Ca3SiO [Pnma] was studied in r2SCAN meta-GGA, where its rms displacement u$_{rms}$ of Ca along [100] at T = 298 K equals 0.112 angstrom, its u$_{rms}$(Ca) along b at 298 K equals 0.109 angstrom, its rms displacement of Ca along c at 298 K equals 0.108 angstrom, its rms displacement u$_{rms}$ of Si along [100] at T = 298 K equals 0.096 angstrom, its u$_{rms}$(Si) along b at 298 K equals 0.095 angstrom and its rms displacement of Si along c at 298 K equals 0.095 angstrom.
BNNb$_2$ [Cmcm, no. 63] was studied in r2SCAN meta-GGA, where its single-axis rms displacement u$_{rms}$ (Nb, 0 K) equals 0.030 angstrom, its single-axis rms displacement u$_{rms}$ (B, 0 K) equals 0.053 angstrom and its single-axis rms displacement u$_{rms}$ (N, 0 K) equals 0.051 angstrom.
Within r2SCAN meta-GGA, β-BeLi$_2$O$_4$Si (remark: signs depend on the cell's orientation) is found to have a r$_{11}$^el of 0.27 pm/V, a r$_{31}$^el of 0.00 pm/V, a r$_{21}$^el of 0.01 pm/V, a r$_{53}$^el of 0.00 pm/V, a r$_{62}$^el of 0.01 pm/V and a r$_{51}$^el of -0.08 pm/V.
defect chalcopyrite Ga$_2$HgSe$_4$ was studied in r²SCAN + spin-orbit coupling, where its intrinsic electron or hole concentration at 900 K equals 7.7e+15 cm⁻³.
La$_2$MgSe$_5$Zn [Cmc2$_1$, no. 36] was studied in r2SCAN meta-GGA (remark: without LO-TO splitting), where its top zone-centre optical mode equals 261 1/cm.
Zr3GeN [Cmcm] was studied in r2SCAN meta-GGA, where its temperature coefficient of resistivity at room temperature equals 0.39 % per K, its electrical resistivity at 77 K equals 4.2 μΩ cm, its 8 nm wire resistivity at room temperature along the best of three axes equals 29 μΩ cm, its electronic mean free path λ at room temperature weighted by contribution to the current equals 5.6 nm, its transport relaxation time τ$_{tr}$ (Drude model, 300 K) equals 13 fs and its κ$_e$ (Wiedemann–Franz, 300 K) equals 20 W/m·K.
Within r²SCAN+rVV10, Cs$_2$P$_2$S$_6$ [Immm, no. 71] (calculated at 300 K) is found to have a phonon frequency below which 50% of the heat is carried of 31 1/cm and a phonon frequency below which 90% of the heat is carried of 78 1/cm.
Cl$_3$KMg [P4/mbm, no. 127] was studied in r2SCAN meta-GGA (remark: has imaginary modes), where its phonon ω$_{min}$ (imaginary modes negative) equals -31 1/cm, its phonon cutoff frequency equals 349 1/cm and its maximum longitudinal phonon frequency at the Gamma point equals 349 1/cm.